r2SCAN+rVV10 run on Mg3(PO4)2·8H2O [C2/m] finished: m_h* (∥ c) = 6.8 m0, effective hole mass m_h along the reciprocal axis a* = 26 m0, hole effective mass along the b axis = 32 m0